crystal; space group; functional; result
RbAgHfTe3; Cmcm; HSE06 hybrid DFT; calculated electronic band gap 0.37 eV
orthorhombic Fe2Se3 (iron(III) selenide); Cmcm; r2SCAN linear response; "magnon band width W_mag (linear-response method) 253 meV; Curie-Weiss temperature from linear response -3047 K; magnon velocity from linear response 100.5 km s⁻¹; mean-field Néel temperature T_N from linear-response theory 1989 K"